Calculated properties

| Formula | Space group | System | Functional | Remark | Work function [eV] | lab value |
|---|---|---|---|---|---|---|
| AuAg₅Zn₆ | C2/m | (100) face, 20.3-Å-thick slab | SG4 | doubtful: the k-mesh, or the interpolation on it, may be too coarse | 4.56 | - |
| UWC2 | Pnma | (001) surface, 11.0 Å film | r2SCAN | - | 4.87 | - |
| ZrRu₂Si₂ | - | slab model of the (100) surface, film thickness ~8 Å, plane indexed on the ordered lattice, Pd replacing the outermost Ru atoms | PBEsol | - | 4.73 | - |
| orthorhombic CrB | - | (100) face, 5.8-Å-thick slab | r2SCAN | - | 4.48 | CrB (Cmcm): work function 3.03 eV (298 K) |
| Fr₂BiF₆ | - | slab model of the (101̄1) surface, film thickness ~8 Å, plane indexed on the ordered lattice, Cl replacing the outermost F atoms | HISS | doubtful | 6.92 | - |
| Ti2Ru3Ga | P4/mmm | (110) surface, 8.6 Å film | r2SCAN | - | 4.60 | - |
| VIr₃In₂ | P4/mmm | (101) face, 8.4-Å-thick slab | PBEsol | - | 4.35 | - |
| Co2NiSi3 | - | (11-20) film, about 8 Å thick ({110} on the underlying cubic axes), with Pd for the outermost Co | r2SCAN-L | - | 4.68 | - |
| LaNi2SnP | P4/nmm | (100) surface, 4.3 Å film | r2SCAN | - | 3.89 | - |
| In2AsSb | C2/m | (100) surface, 13.5 Å film | r2SCAN+SOC | - | 4.18 | - |
| SrInN | P4/nmm | (100) face, 9.6-Å-thick slab | PBEsol | - | 3.05 | - |
| U2Ir2Sn | P4/mbm | (100) surface, 7.6 Å film | BEEF-vdW | - | 3.53 | - |
| Ti₂GaGe₃ | - | slab model of the (010) surface, thickness t ≈ 11 Å (ordered-cell indices) | PBEsol | - | 4.55 | - |
| Y3NiGa3Si2 | P-62m | (10-10) surface, 5.9 Å film | HSE06 | - | 3.42 | - |
| DyNi₂Ge₂ | I4/mmm | (100) face, 4.0-Å-thick slab | r2SCAN | - | 4.23 | - |
| TaV₅C₄ | - | slab model of the (100) surface, film thickness ~12 Å, plane indexed on the ordered lattice, Nb replacing the outermost V atoms | MS0 | - | 4.04 | - |
| MgPt5Ag2 | I4/mmm | (100) surface, 5.9 Å film | PBEsol | - | 5.08 | - |
| Ni₃Cu | R3̄m | (112̄0) face, 4.9-Å-thick slab | r2SCAN | - | 4.28 | - |
| Nb₅Ir₄Pd | P4/mmm | (101) face, 5.6-Å-thick slab | SOGGA | - | 4.24 | - |
| ZrTe | - | slab model of the (110) surface, film thickness ~10 Å | PBEsol | - | 3.89 | - |
| MoPd5 | P-62m | (10-10) surface, 16.5 Å film | N12 | - | 4.48 | - |
| Ta₂CN | Cmc2₁ | (110) face, 8.2-Å-thick slab | HSE06 | - | 2.89 | - |
| Ru₂Al₃ | I4/mmm | (101) face, 6.0-Å-thick slab | BLYP | - | 3.47 | - |
| LaC8 | P6/mmm | (10-11) surface, 9.5 Å film | LDA | - | 2.35 | - |
| L10 VRh | - | (101) face, 6.5-Å-thick slab | r2SCAN+rVV10 | - | 4.84 | - |
| MgAg₈Sn₂ | C2/m | (110) face, 7.9-Å-thick slab | HSE06 | - | 4.15 | - |
| Pt₄NiCu₄ | I4/mmm | (001) face, 3.7-Å-thick slab | HSE06 | - | 5.09 | - |
| HfTiMoNi | - | (110) film, about 9 Å thick | r2SCAN | - | 4.37 | - |
| Mg4Rh2Ag3 | P-3m1 | (10-10) surface, 3.8 Å film | r2SCAN | doubtful | 3.56 | - |
| Ti₃MoGa₂ | P4/mmm | (110) face, 9.0-Å-thick slab | r2SCAN | - | 4.55 | - |
| Sc₃PdNi₂ | P4/mmm | (110) face, 9.0-Å-thick slab | r2SCAN+rVV10 | - | 3.64 | - |
| Zr₃RuO | - | slab model of the (110) surface, thickness t ≈ 9 Å (ordered-cell indices) | LDA | - | 2.89 | - |